Calculated properties

intermetallic Hf2TaSn (No. 40) | r2SCAN | volume per atom: 20 Å³/atom
KTlCu2Br2Cl2 (No. 5) | LDA | volume per atom: 25 Å³/atom
intermetallic AuInSn (No. 186) | PET-OMat-S (machine-learned potential) | volume per atom: 25 Å³/atom
B7NP6 (I-4m2) | PBEsol | volume per atom: 11 Å³/atom